First-principles data

At the transition-state theory on HSE06-D3(BJ)//r2SCAN+rVV10 level, the reaction OH* + aniline → NHPh* + H2O on Co native oxide surface model: wurtzite CoO(0001), 5.7 OH/nm², all bridging (lateral cell area 1.40 nm², under 10 Pa of gas) (remark: r2SCAN+rVV10 missed its lab check on sticking probabilities; includes a rearrangement of the surface) shows a log10 of the net rate per site in s⁻¹, ignoring competing reactions (150 °C) of -1.0, a log10 of the net rate per site in s⁻¹, ignoring competing reactions (250 °C) of 1.9, a log10 of the net rate per site in s⁻¹, ignoring competing reactions (350 °C) of 2.2 and a log10 of the net rate per site in s⁻¹, ignoring competing reactions (450 °C) of 2.3. At the r2SCAN+rVV10//rev-vdW-DF2 level, atomic H adsorbed on Si-terminated tetragonal MoSi2(112) precovered with 3.2 CH per nm² (1.24 nm² cell) (remark: the same calculation in rev-vdW-DF2 missed its lab check on clean surfaces) shows a formation energy (against H2(g)) of -0.78 eV and a change in adsorption energy from the clean surface (positive if weaker) of -0.16 eV. At the DFT (r2SCAN) level, C at an interstitial site in ferroelectric orthorhombic ZrO2 (remark: the spin is unsure; a lower state may be missing) shows a unpaired electrons (charge +4) of 0.0, a unpaired electrons (charge +2) of 0.0, a unpaired electrons (charge 0) of 0.0, a unpaired electrons (charge -1) of 1, a unpaired electrons (charge -2) of 0.0 and a local moment on the C atom (charge -1, in its PAW sphere) of 0.36 μB. At the r2SCAN+rVV10 level, a superlattice of alternating rutile TiO2 and ZrO2 layers in the (110) orientation (layers alternately 2 and 2 cation planes thick, unstressed P-1 cell, parent rutile coordinate system with a ≤ b) (remark: this method missed its lab check; undoped rutile TiO2 comes out much too soft) shows a soft-mode frequency along a of 180 cm-1, a soft-mode frequency along b of 180 cm-1, a soft-mode frequency along c of 82 cm-1, a soft-mode share of the ionic permittivity along a of 0.46, a soft-mode share of the ionic permittivity along b of 0.48 and a soft-mode share of the ionic permittivity along c of 0.28. At the DFT (r2SCAN) level, wurtzite AlN with Gd on 33.3% of the cation sites ((0001) film at 0% biaxial strain, one quasi-random Al32Gd16N48 cell, uniform polarization reversal through the layered hexagonal structure) (remark: the same calculation in r2SCAN+rVV10 missed its lab check; real films switch at far lower fields) shows an intrinsic coercive field from the path's steepest slope (forward) of 33.7 MV/cm and an intrinsic coercive field from the path's steepest slope (backward) of 34.2 MV/cm. At the r2SCAN+rVV10 level, one Bi atom on free-standing graphene with a six-atom hole (one ring) whose 6 rim atoms are replaced by O (where it lands) (remark: this method missed its lab check) shows a distance from the sheet's mid-plane of 2.53 Å. According to DFT (r2SCAN), a substitutional Na impurity at the Al site in B3 AlP (q = -2) has a distance from Na to P (the 4 nearest P) of 2.59 Å and a stretching force constant between Na and P (the 4 nearest P) of 3.9 eV/Å². According to RPBE, the Cu(111)/Si-terminated 3C-SiC(111) coincidence interface containing C (interfacial solute density of one atom per 0.72 nm², 13:9 surface cells in coincidence at 13.9°, SiC side strained by -1.4% and -1.4%) (remark: not checked against measurements; an idealized interface, with no sites tried inside the SiC) has a segregation energy from an interstitial site in bulk Cu (negative if bound) (most stable site) of -0.40 eV. At the transition-state theory on HSE06-D3(BJ)//r2SCAN+rVV10 with a ωB97M-V cluster correction level, the reaction SiHCl3(g) → SiCl3* + H* (dissociative adsorption) at two bonded surface atoms (bare Ge and bare Ge) on otherwise H-covered Ge(110) (1.36 nm² cell) (remark: r2SCAN+rVV10 missed its lab check on barriers) shows a log10 of the rate of crossing the barrier in s⁻¹ (from the gas at 1 Torr, per free site, 300 °C) of -4.2, a log10 of the rate of crossing the barrier in s⁻¹ (from the gas at 1 Torr, per free site, 400 °C) of -3.4, a log10 of the rate of crossing the barrier in s⁻¹ (from the gas at 1 Torr, per free site, 500 °C) of -2.8, a log10 of the rate constant of crossing the barrier in s⁻¹ (from the adsorbed state, 300 °C) of 2.8, a log10 of the rate constant of crossing the barrier in s⁻¹ (from the adsorbed state, 400 °C) of 4.1 and a log10 of the rate constant of crossing the barrier in s⁻¹ (from the adsorbed state, 500 °C) of 5.1. According to optB88-vdW//rev-vdW-DF2, the elementary step MoO2Cl2* + * → MoOCl2* + O* on Mo3Si(110) with Si termination (remark: the same calculation in rev-vdW-DF2 missed its lab check; it probably has a faster way to split) has an activation barrier from the adsorbed reactant of 0.70 eV and an energy of the transition state relative to the gas-phase reactant of -2.26 eV. According to r2SCAN+rVV10, adsorbed H2O2 on clean RuAl(110) (molecularly adsorbed at 1.00 per nm²) (remark: at best metastable, as a reacted form is lower in r2SCAN+rVV10) has a net Bader charge on the adsorbate of -0.06 e and a work function change on adsorption of -0.01 eV. According to B2GP-PLYP-D3(BJ)//ωB97X-D3(BJ), the gas-phase dissociation SiH(NHtBu) → Si(NHtBu) + H (remark: not checked against measurements) has a bond dissociation energy at 0 K of 3.12 eV.